gallium monoarsenide, rhenium atom occupying a gallium lattice site, 1-in-16 replacement by r²SCAN => a-axis length 5.669 Å, average bond length at the dopant site (4 nearest neighbors) 2.396 Å, ΔV_atom/V_atom -0.035 %
niobium chromium silicide (Nb2Cr3Si) (P63/mmc), neutral antisite chromium on the niobium sublattice, 36-atom supercell, referenced to the pure elements by SCAN+rVV10 (remark: doubtful: it includes the strain energy of another functional's geometry) => E_f 1.82 eV
silver cobalt fluoride (AgCoF4) (Cmmm), (0 1 0) facet, 14.5 Å thick film by HSE (remark: not the ground state) => computed bandgap 2.65 eV
strontium niobium iron oxide (Sr3NbFe2O9) (P-3m1) by r²SCAN => D(E) averaged from about 0.4 eV below to about 0.4 eV above EF 0.175 states/eV per atom, spin polarization around the Fermi energy 6.83 %, largest local spin magnetic moment μ_spin 3.678 μB
yttrium platinum gallium silicide (YPt2GaSi) (P4/nmm), (1 0 0) facet, 4.1 Å thick film by BEEF-vdW => work function 4.21 eV
hafnium titanium nitride (HfTi4N4) (I4/m), neutral titanium interstitial, 36-atom simulation cell by OFR2 => D(E) averaged from about 0.4 eV below to about 0.4 eV above EF 0.487 states/eV per atom
scandium zirconium nitride (Sc2ZrN3), (001)-oriented slab, ~10 Å slab cut parallel to {110} of the cubic parent structure, with Al occupying the outermost Sc sites by r²SCAN => D(E) averaged from about 0.2 eV below to about 0.2 eV above EF 0.347 states/eV per atom
intermetallic Fe2NiGa (1 0 0) surface (I4/mmm), 5.2 Å thick film by HSE => D(E) averaged from about 0.2 eV below to about 0.2 eV above EF 0.271 states/eV per atom, spin polarization around the Fermi energy -7.59 %, largest local spin magnetic moment μ_spin 3.175 μB